Calculations on an isolated pair of neutral Sb and Ir atoms (lowest electronic state found, spin-unrestricted) with scalar-relativistic MP2 (remark: unlike r2SCAN's) yield an excess of α over β electrons at an interatomic distance of 0.9 Å of 0.00. With scalar-relativistic Hartree-Fock, we obtain for an isolated pair of neutral Ni and Pb atoms (lowest electronic state found, spin-unrestricted) (remark: unlike r2SCAN's) an excess of α over β electrons at an interatomic distance of 1.5 Å of 4, an excess of α over β electrons at an interatomic distance of 1.6 Å of 4 and an excess of α over β electrons at an interatomic distance of 1.8 Å of 4. With scalar-relativistic Hartree-Fock, we obtain for a neutral Sr atom interacting with a neutral Ta atom in vacuum (different orbitals for different spins, lowest state found) (remark: unlike r2SCAN's) an excess of α over β electrons at an interatomic distance of 0.9 Å of 1, an excess of α over β electrons at an interatomic distance of 1.4 Å of 5, an excess of α over β electrons at an interatomic distance of 1.5 Å of 5 and an excess of α over β electrons at an interatomic distance of 1.6 Å of 5. With scalar-relativistic r2SCAN, we obtain for a neutral Ta atom interacting with a neutral Re atom in vacuum (different orbitals for different spins, lowest state found) (remark: spin-contaminated, so the true ground state's may differ) an excess of α over β electrons at an interatomic distance of 0.8 Å of 0.00, an excess of α over β electrons at an interatomic distance of 0.9 Å of 0.00, an excess of α over β electrons at an interatomic distance of 1 Å of 0.00, an excess of α over β electrons at an interatomic distance of 1.1 Å of 0.00, an excess of α over β electrons at an interatomic distance of 1.2 Å of 0.00 and an excess of α over β electrons at an interatomic distance of 1.3 Å of 0.00. With scalar-relativistic MP2, we obtain for an isolated pair of neutral P and Ni atoms (lowest electronic state found, spin-unrestricted) (remark: unlike r2SCAN's) an excess of α over β electrons at an interatomic distance of 0.35 Å of 3 and an excess of α over β electrons at an interatomic distance of 0.8 Å of 1. With scalar-relativistic MP2, we obtain for a neutral O atom interacting with a neutral Ar atom in vacuum (different orbitals for different spins, lowest state found) (remark: unlike r2SCAN's) an excess of α over β electrons at an interatomic distance of 0.15 Å of 0.00, an excess of α over β electrons at an interatomic distance of 0.2 Å of 0.00, an excess of α over β electrons at an interatomic distance of 0.25 Å of 0.00, an excess of α over β electrons at an interatomic distance of 0.3 Å of 0.00 and an excess of α over β electrons at an interatomic distance of 0.35 Å of 0.00. With scalar-relativistic MP2, we obtain for an isolated pair of neutral Kr and Hf atoms (lowest electronic state found, spin-unrestricted) (remark: unlike r2SCAN's) an excess of α over β electrons at an interatomic distance of 1.1 Å of 0.00, an excess of α over β electrons at an interatomic distance of 1.2 Å of 2, an excess of α over β electrons at an interatomic distance of 1.3 Å of 2, an excess of α over β electrons at an interatomic distance of 1.4 Å of 2, an excess of α over β electrons at an interatomic distance of 1.5 Å of 2 and an excess of α over β electrons at an interatomic distance of 1.6 Å of 2. Calculations on a neutral In atom interacting with a neutral Xe atom in vacuum (different orbitals for different spins, lowest state found) with scalar-relativistic r2SCAN yield an excess of α over β electrons at an interatomic distance of 1.5 Å of 1, an excess of α over β electrons at an interatomic distance of 1.6 Å of 1, an excess of α over β electrons at an interatomic distance of 1.8 Å of 1, an excess of α over β electrons at an interatomic distance of 2 Å of 1, an excess of α over β electrons at an interatomic distance of 2.2 Å of 1 and an excess of α over β electrons at an interatomic distance of 2.4 Å of 1. With scalar-relativistic r2SCAN, we obtain for a neutral K atom interacting with a neutral Rh atom in vacuum (different orbitals for different spins, lowest state found) an excess of α over β electrons at an interatomic distance of 0.6 Å of 0.00, an excess of α over β electrons at an interatomic distance of 0.7 Å of 0.00, an excess of α over β electrons at an interatomic distance of 0.8 Å of 0.00, an excess of α over β electrons at an interatomic distance of 0.9 Å of 0.00, an excess of α over β electrons at an interatomic distance of 1 Å of 0.00 and an excess of α over β electrons at an interatomic distance of 1.1 Å of 0.00. Calculations on a neutral Xe atom interacting with a neutral Os atom in vacuum (different orbitals for different spins, lowest state found) with scalar-relativistic Hartree-Fock (remark: unlike r2SCAN's) yield an excess of α over β electrons at an interatomic distance of 0.4 Å of 2, an excess of α over β electrons at an interatomic distance of 0.7 Å of 2, an excess of α over β electrons at an interatomic distance of 1.2 Å of 0.00, an excess of α over β electrons at an interatomic distance of 2 Å of 4 and an excess of α over β electrons at an interatomic distance of 2.2 Å of 4. Calculations on a neutral Ca atom interacting with a neutral Nb atom in vacuum (different orbitals for different spins, lowest state found) with scalar-relativistic LDA (remark: unlike r2SCAN's) yield an excess of α over β electrons at an interatomic distance of 0.25 Å of 1 and an excess of α over β electrons at an interatomic distance of 1.8 Å of 1. Calculations on a neutral In atom interacting with a neutral Hf atom in vacuum (different orbitals for different spins, lowest state found) with scalar-relativistic Hartree-Fock (remark: unlike r2SCAN's) yield an excess of α over β electrons at an interatomic distance of 1.8 Å of 3, an excess of α over β electrons at an interatomic distance of 2 Å of 5 and an excess of α over β electrons at an interatomic distance of 2.2 Å of 5. Calculations on an isolated pair of neutral K and Tc atoms (lowest electronic state found, spin-unrestricted) with scalar-relativistic ωB97M-V (remark: unlike r2SCAN's) yield an excess of α over β electrons at an interatomic distance of 0.35 Å of 2, an excess of α over β electrons at an interatomic distance of 1 Å of 0.00, an excess of α over β electrons at an interatomic distance of 1.5 Å of 2, an excess of α over β electrons at an interatomic distance of 1.6 Å of 2 and an excess of α over β electrons at an interatomic distance of 2 Å of 2. Calculations on a neutral He atom interacting with a neutral Hf atom in vacuum (different orbitals for different spins, lowest state found) with scalar-relativistic r2SCAN yield an excess of α over β electrons at an interatomic distance of 2.4 Å of 2, an excess of α over β electrons at an interatomic distance of 2.6 Å of 2, an excess of α over β electrons at an interatomic distance of 2.8 Å of 2, an excess of α over β electrons at an interatomic distance of 3 Å of 2 and an excess of α over β electrons at an interatomic distance of 3.25 Å of 2. With scalar-relativistic r2SCAN, we obtain for a neutral Cs atom interacting with a neutral Ta atom in vacuum (different orbitals for different spins, lowest state found) an excess of α over β electrons at an interatomic distance of 0.4 Å of 0.00, an excess of α over β electrons at an interatomic distance of 0.45 Å of 0.00, an excess of α over β electrons at an interatomic distance of 0.5 Å of 2, an excess of α over β electrons at an interatomic distance of 0.7 Å of 2, an excess of α over β electrons at an interatomic distance of 0.8 Å of 2 and an excess of α over β electrons at an interatomic distance of 0.9 Å of 2. With scalar-relativistic LDA, we obtain for a neutral Zn atom interacting with a neutral Hf atom in vacuum (different orbitals for different spins, lowest state found) (remark: unlike r2SCAN's) an excess of α over β electrons at an interatomic distance of 1.8 Å of 2 and an excess of α over β electrons at an interatomic distance of 2 Å of 2.